First-principles data

monoclinic ordered Hf0.5Ti1.5GaSi2 in Cm
functional: PBEsol
density of states within about 0.4 eV of the Fermi level: 0.507 states/eV per atom
energy of mixing from Hf2GaSi2 and Ti2GaSi2 in the Immm structure: 10.84 meV/atom

tetragonal RhNi3Al4 in P4/mmm, point defect Co_Ni (site 1 of 2), 1/12 substitution
functional: r2SCAN
density of states within about 0.4 eV of the Fermi level: 0.474 states/eV per atom

rhombohedral Zr3Mo3N4 in R32, neutral point defect N_i, 40-site supercell
functional: MS-PBEl
density of states within about 0.4 eV of the Fermi level: 0.467 states/eV per atom

tetragonal HfMnPd6 in P4/mmm, neutral point defect Pd_Mn, 32-site supercell
functional: r2SCAN+rVV10
density of states within about 0.4 eV of the Fermi level: 0.725 states/eV per atom
spin polarisation near the Fermi level: -2.31 %
net spin moment of the cell: 13.57 μB
largest spin moment on one atom: 4.326 μB

monoclinic Au8CdCu5Zn2 in Cm, near configuration
functional: HSE06
density of states within about 0.4 eV of the Fermi level: 0.248 states/eV per atom

tetragonal Fe5CoPd2Ni2 in P4/mmm, point defect Mn_Fe (next to 4 Co, 4 Fe and 4 Ni), x_Mn = 10%
functional: r2SCAN
density of states within about 0.4 eV of the Fermi level: 0.659 states/eV per atom
spin polarisation near the Fermi level: -61.17 %
net spin moment of the cell: 39.42 μB
largest spin moment on one atom: 3.538 μB

cubic Ba2CaReO6 in Fm-3m, point defect Rb_Ba, 1/8 substitution
functional: HSE06
density of states within about 0.4 eV of the Fermi level: 0.367 states/eV per atom

cubic DyNi4Cd in F-43m, point defect La_Dy, 1/4 substitution
functional: HSE06
remark: not the ground state
density of states within about 0.4 eV of the Fermi level: 0.346 states/eV per atom
spin polarisation near the Fermi level: -17.13 %
net spin moment of the cell: 19.94 μB
largest spin moment on one atom: 4.911 μB

cubic Ta3Sn in Pm-3n, point defect La_Ta, 1/24 substitution
functional: r2SCAN+SOC
density of states within about 0.4 eV of the Fermi level: 0.869 states/eV per atom

hexagonal Ti4AuZnC2 in P-6m2
functional: r2SCAN+SOC
density of states within about 0.4 eV of the Fermi level: 0.626 states/eV per atom

tetragonal SrCa2YPt in P4/mmm
functional: r2SCAN
density of states within about 0.4 eV of the Fermi level: 0.777 states/eV per atom

orthorhombic FeCoPt4Ni6 in Immm
functional: r2SCAN
density of states within about 0.4 eV of the Fermi level: 0.795 states/eV per atom
spin polarisation near the Fermi level: -62.11 %
largest spin moment on one atom: 3.330 μB
energy of mixing from FePt5Ni6 and FeCo5Ni6 in the Immm structure: -30.67 meV/atom

Ca5Ag2Al in Fmmm
functional: HSE06
density of states within about 0.4 eV of the Fermi level: 0.528 states/eV per atom

tetragonal Ti6MoFe in I4/mmm
functional: r2SCAN
density of states within about 0.4 eV of the Fermi level: 1.295 states/eV per atom

monoclinic V2Ru3Ir3 in Pm, neutral point defect Va_Ir (site 2 of 3), 32-site supercell
functional: HSE06
density of states within about 0.4 eV of the Fermi level: 0.680 states/eV per atom

hexagonal Mn2ZnC in P63/mmc, neutral point defect Vac_Mn, 32-site supercell
functional: PBEsol
density of states within about 0.4 eV of the Fermi level: 0.680 states/eV per atom
spin polarisation near the Fermi level: 7.57 %
net spin moment of the cell: 22.6 μB
largest spin moment on one atom: 2.084 μB

Ruddlesden–Popper Sr3V2O7 in I4/mmm, point defect K_Sr (9-fold site), 1/12 substitution
functional: PBEsol
density of states within about 0.4 eV of the Fermi level: 0.315 states/eV per atom
spin polarisation near the Fermi level: 5.64 %
net spin moment of the cell: 1.054 μB
largest spin moment on one atom: 0.177 μB

La2Ir3NiP4 in P-4m2, neutral La vacancy, 40-atom cell
functional: PBEsol
density of states within about 0.4 eV of the Fermi level: 0.548 states/eV per atom

tetragonal ordered Ba0.5Sr0.5FeO3 in P4/mmm
functional: PBEsol+SOC
density of states within about 0.4 eV of the Fermi level: 0.263 states/eV per atom
largest spin moment on one atom: 2.906 μB
largest orbital moment on one atom, in size: 0.027 μB

orthorhombic SrMg5In2 in Immm, point defect Sn_In, 1/6 substitution
functional: BEEF-vdW
density of states within about 0.4 eV of the Fermi level: 0.393 states/eV per atom

triclinic Pd12Bi11AsSb4 in P1
functional: rev-vdW-DF2
density of states within about 0.4 eV of the Fermi level: 0.471 states/eV per atom

tetragonal ordered Sr0.25Ca0.75Au in P4/mmm
functional: vdW-DF2
density of states within about 0.4 eV of the Fermi level: 0.634 states/eV per atom

orthorhombic Ti3AlN in Cmcm
functional: HSE06
density of states within about 0.4 eV of the Fermi level: 0.427 states/eV per atom
shear modulus (Hill average): 118.9 GPa
Young's modulus (Hill average): 286.7 GPa
Poisson's ratio (Hill average): 0.206
longitudinal speed of sound in a polycrystal: 8.445 km/s
transverse speed of sound in a polycrystal: 5.141 km/s

orthorhombic TaRhP in Pnma
functional: HSE06
density of states within about 0.4 eV of the Fermi level: 0.408 states/eV per atom

monoclinic ordered BaSn0.5Ge0.5 in P21/m, neutral point defect Vac_Ba (next to 8 Ba, 3 Ge and 4 Sn), 32-site supercell
functional: rev-vdW-DF2
density of states within about 0.4 eV of the Fermi level: 0.452 states/eV per atom

trigonal Co7Pd2Ni5 in P3m1, point defect Al_Co (site 6 of 7), x_Al = 14.3%
functional: PBEsol
density of states within about 0.4 eV of the Fermi level: 1.286 states/eV per atom
spin polarisation near the Fermi level: -56.91 %
net spin moment of the cell: 12.41 μB
largest spin moment on one atom: 1.698 μB

rhombohedral Ca3BiO6 in R-3
functional: PBEsol
density of states within about 0.4 eV of the Fermi level: 0.957 states/eV per atom

Ba7Ca in Fm-3m, Hf substituting for Ca, 1 in 4
functional: MS-PBEl
remark: doubtful: a missing or small moment may come from starting with too little spin, or none
density of states within about 0.4 eV of the Fermi level: 1.726 states/eV per atom

tetragonal Ba3Ru2O7 in I4/mmm, point defect Cl_O (site 2 of 3), x_Cl = 7.14%
functional: r2SCAN+D3(BJ)
density of states within about 0.4 eV of the Fermi level: 0.254 states/eV per atom
spin polarisation near the Fermi level: -76.04 %
net spin moment of the cell: 9.226 μB
largest spin moment on one atom: 1.764 μB

LiO8 in P-1, Na substituting for Li, 1 in 4
functional: LDA
density of states within about 0.4 eV of the Fermi level: 0.263 states/eV per atom

trigonal Pd2Si in P31m, point defect W_Si (site 2 of 2), 1/9 substitution
functional: revTPSS
density of states within about 0.4 eV of the Fermi level: 0.247 states/eV per atom

Ca6Cu14MgZn2Ag in R3m
functional: r2SCAN
density of states within about 0.4 eV of the Fermi level: 0.448 states/eV per atom
energy of mixing from Ca3Cu7MgZn and Ca3Cu7ZnAg in the R-3m structure: -1.864 meV/atom